Calculated properties

r²SCAN on r²SCAN+rVV10 geometries gives a C atom (in C4H10Al; bonded to 3 H and C; one of 2 alike) of the adsorbed product of the step O-H* + AlEt3 → O-AlEt2* + C2H6 on hydroxylated (001) surface of monoclinic ZrO2 with 7.5 bridging OH groups per nm² (adsorbed at an areal density of 0.93/nm²) (remark: the product may have lower forms) a C Bader charge (ground state) of -0.01 e, a Bader charge of C with the core hole (hole charge included) of -1.09 e, a number of electrons gained by the adsorbate on core-hole formation from Bader analysis, which overestimates the charge transfer of 0.09 and a spread of the C 1s initial-state shifts across like atoms (highest minus lowest) of 0.33 eV. r²SCAN on r²SCAN+rVV10 geometries predicts that a C atom (in C9H21O3Ti; bonded to H, O and 2 C; one of 3 alike) of the adsorbed product of the step N-H* + Ti(OiPr)4 → N-Ti(OiPr)3* + iPrOH on TiN(111) with a complete NH monolayer at the would-be N positions (adsorbed at an areal density of 1.08/nm²) (remark: an idealized termination; the product may have lower forms; the hole is probably overscreened in this small cell) has a Bader charge of C with the core hole (hole charge included) of -0.53 e and a number of electrons gained by the adsorbate on core-hole formation from Bader analysis, which overestimates the charge transfer of 0.64. r²SCAN on r²SCAN+rVV10 geometries gives a C atom (bonded to 3 H and Hf) of intact adsorbed HfCp2Me2 on hydroxylated monoclinic HfO2(-111) surface (2.3 terminal OH/nm², 2.3 bridging OH/nm²) (adsorbed at an areal density of 0.76/nm²) a C Bader charge (ground state) of -0.40 e, a Bader charge of C with the core hole (hole charge included) of -1.25 e and a number of electrons gained by the adsorbate on core-hole formation from Bader analysis, which overestimates the charge transfer of 0.11. r²SCAN on r²SCAN+rVV10 geometries gives a surface C atom (bonded to 3 C, and to N of the adsorbate; 0.1 Å above the adsorbate-free surface's top heavy atom) beside reacted Hf(NMe2)4 (split into C8H23HfN4 (on C) and H (on C)) on unpassivated diamond (100) 2×1 with symmetric dimers (adsorbed at an areal density of 0.99/nm²) (remark: other products may be lower) a C Bader charge (ground state) of 0.28 e and a Bader charge of C with the core hole (hole charge included) of -0.65 e.